Simulation summary

Within DFT (r2SCAN), the (001) BaNi3Si2 surface (C2/m) (no spin) is found to have a γ_surf of 0.71 J m-2.
Within revTPSS, B2 TcV is found to have a formation energy of -0.39 eV atom⁻¹.
Within DFT (r2SCAN), CrO3 (Ama2) (remark: without LO-TO splitting) is found to have a highest Γ-point phonon frequency of 1070 cm-1.
MnRh2Sb (I4/mmm) was studied in DFT (r2SCAN), where its magnetic moment equals 1.12 μB/atom.